Computed values

Q: What does DFT-PBEsol give for randomly placed W atoms on Al sites in Al (Fm-3m) (5.8 per 100 lattice sites)?
A: The typical distance from W to the nearest W is 3.55 Å, the typical distance from W to the nearest Al is 2.73 Å and the typical distance from Al to the nearest Al is 2.76 Å.